| Crystal | Space group | Method | Mean distance from Pd to its 12 nearest neighbours [Å] |
|---|---|---|---|
| Pd4AuSn | C2 | r²SCAN | 2.836 |
| orthorhombic Mo₂PdIr₅ | Amm2 | r²SCAN | 2.735 |